Computed values

We ran r2SCAN on LaMgSi2 in P-3m1 and found that its volume is 23.6 Å³/atom.
When trigonal Fe3Li2Na3O15Ti2Zr2 in P321, trigonal is calculated with r2SCAN, the volume is 11.1 Å³/atom.
We ran diffusion Monte Carlo on cohesion (with LDA's fixed nodes) on tetragonal KO2Sc in I-42d, tetragonal and found that its DMC atomization energy per atom is 5.48 eV per atom.
We ran r²SCAN+U on Mn2MoO6 in P-1 and found that its magnetic moment is 0.17 μB/atom.